Calculated properties

YWO4 (space group C2/c), titanium dopant on an yttrium site, sublattice concentration 1/4 by r2SCAN => N(E) within ~0.4 eV of EF 0.184 states/eV per atom, spin polarization ratio near the Fermi energy 45.15 %, total spin moment per cell 3 Bohr magnetons, largest atomic spin magnetic moment 0.886 Bohr magnetons
La4SnSb2 (space group I-42d), neutral tin antisite on the antimony site, supercell size: 28 atoms by r2SCAN => average outward displacement of the defect's nearest neighbors -0.002 Å, max. displacement of host atoms 0.021 Å
Ge5S2Se2Te (space group Cm), neutral selenium vacancy defect (site 2 of 2), 30-atom supercell, elemental reference states by SCAN+rVV10 (remark: doubtful: it includes the strain energy of another functional's geometry) => formation energy 2.2 eV
NiGaO3, (001)-oriented film, t_film ≈ 9 Å, surface ∥ parent {0001}_hex by HSE06 (remark: doubtful: this k-mesh is coarse for a metal) => ionization energy 6.7 eV
Y4Sb3Bi (space group I4/mmm) by r2SCAN => mean atomic volume 30 Å³/atom
(100)-oriented TaMoO4 surface (space group Cmmm), 3.5 Å thick film by HISS (remark: doubtful: it includes the strain energy of another functional's geometry) => E_surf 0.8 J/m²
Pt2Se3Te (space group P21/m), free-standing 2D crystal, 3L by HSE06+D3(BJ) => theoretical band gap 0.0 eV
Hg4Se3S (space group Cm) by LDA => mean atomic volume 27 Å³/atom
Re3SnS4Te4 (space group R3m), neutral sulfur vacancy defect (next to 2 Re), supercell size: 24 atoms by PBEsol => N(E) within ~0.4 eV of EF 0.430 states/eV per atom
Fr3Cu3Sb2 (space group R-3m) by PET-MAD-S 1.6 (machine-learned potential) => elastic modulus C44 6.55 GPa, frequency of the highest optical mode at Γ in the computed cell 240.4 cm^-1, νH 0.405, longitudinal sound velocity vl (polycrystalline) 2.152 km s⁻¹, transverse wave speed cT in a polycrystalline solid 0.860 km s⁻¹, Debye temperature ΘD from the average sound velocity 88.23 K
Ti3VC2P2 (space group P3m1), niobium dopant on a vanadium site, sublattice concentration 1/4 by PBEsol => N(E) within ~0.4 eV of EF 0.448 states/eV per atom
Pt4B (space group R-3m), (0001) surface, 21.0 Å film by r2SCAN => mean distance to the closest neighbouring atom 2.278 Å, extent of the slab's atomic coordinates along the surface normal 18.85 Å, min. internuclear distance 2.146 Å
TiMnIrGe (space group F-43m), neutral germanium antisite on the iridium site, 32-atom supercell, elemental reference states by optB86b-vdW (remark: doubtful: it includes the strain energy of another functional's geometry) => formation energy 3.2 eV
RhCoNiAl3 (space group P3m1) by r2SCAN => magnetic moment per atom 0.2 Bohr magnetons per atom
TiV5Sb2 (space group P-4m2), indium dopant on an antimony site, sublattice concentration 1/8 by HSE06 (remark: doubtful: it includes the strain energy of another functional's geometry) => ΔE_sub 2.0 eV
Ba2NiF6, (0001)-oriented film, slab thickness of about 9 Å, indexed in the ordered cell, Ba atoms nearest the surface replaced with Pb by rVV10 => E_vac − E_CBM 3.6 eV
(11-20)-oriented ScAgSn surface (space group P-6m2), 4.7 Å thick film by r2SCAN => freestanding-film absorptance A(589 nm) 13.53 %, freestanding-film absorptance A(193 nm) 5.138 %
GdMnGe2O7 (space group Cmme), selenium dopant on an oxygen site (next to 2 Ge), sublattice concentration 1/28 by PBEsol => unit-cell edge length a 8.106 Å, b-axis length 13.11 Å, unit-cell edge length c 4.857 Å, average distance from the dopant site to its 2 nearest neighbors 2.352 Å, change in average atomic volume 3.382 %
BaCu2Al3 (space group Cmcm), zinc dopant on a copper site, sublattice concentration 1/8 by MACE-MPA-0 (machine-learned potential) => ΔE_sub 0.3 eV
Mg2SiO4 (space group Fd-3m), bromine dopant on an oxygen site, sublattice concentration 1/32 by HSE06 => unit-cell edge length a 8.160 Å, ⟨dNN⟩ at the dopant site 2.427 Å, change in average atomic volume 3.759 %
Mg2Au2Ag3 (space group C2/m), (100) surface, 8.8 Å film by r2SCAN => work function Φ 3.6 eV
Ba2SrCa (space group F-43m), (110) surface, 9.9 Å film by PBEsol => E_surf 0.4 J/m²
MoAl2 (space group Cmcm), (001) surface, 5.5 Å film by HISS => work function Φ 4.2 eV
In2BiSe (space group C2/m) by PBEsol => N(E) within ~0.4 eV of EF 0.363 states/eV per atom